- amorphous InGaZnO_x (In/Ga/Zn molar ratio 4/2/3), O atom (of those within 4 Å) whose 1s level changes most at an O vacancy (charge +2): LAK on r2SCAN geometries (remark: such values missed their lab check; a learned potential made the glass; some sites aren't minima in HSE06; some sites include a lasting rearrangement of the glass) ¹⁷O NMR quadrupolar coupling magnitude abs(C_Q), averaged over 24 sites 3.20 MHz, minimum magnitude of the ¹⁷O quadrupolar coupling constant C_Q over 24 sites 1.27 MHz, ¹⁷O NMR quadrupolar coupling magnitude abs(C_Q), highest of 24 sites 5.49 MHz, 1σ width of the distribution of oxygen-17 quadrupolar coupling (C_Q) magnitudes over 24 sites 1.29 MHz, mean abs(C_Q) of ¹⁷O over 5 sites coordinated by 2 In, 1 Ga and 1 Zn 2.07 MHz, ¹⁷O NQCC magnitude abs(C_Q), averaged over the 3 sites where it is bonded to 3 In 4.84 MHz
- InGaZnO₄ (amorphous), O atom (of those within 4 Å) whose 1s level changes most at an O vacancy holding one H (charge -1; with two electrons trapped on metals): HSE06 on r2SCAN geometries (remark: such values missed their lab check; a learned potential made the glass; most sites may ionize in a larger cell; some sites aren't minima in HSE06; some sites include a lasting rearrangement of the glass; most sites are probably less stable than at charge +1) ¹⁷O NMR quadrupolar coupling magnitude abs(C_Q), averaged over 66 sites 4.00 MHz, minimum magnitude of the ¹⁷O quadrupolar coupling constant C_Q over 66 sites 1.24 MHz, ¹⁷O NMR quadrupolar coupling magnitude abs(C_Q), highest of 66 sites 6.53 MHz, 1σ width of the distribution of oxygen-17 quadrupolar coupling (C_Q) magnitudes over 66 sites 1.28 MHz, ¹⁷O C_Q magnitude (mean of the 6 sites with 2 Ga and 1 Zn neighbors) 4.64 MHz, ¹⁷O C_Q magnitude (mean of the 5 sites with 1 Ga and 2 Zn neighbors) 4.16 MHz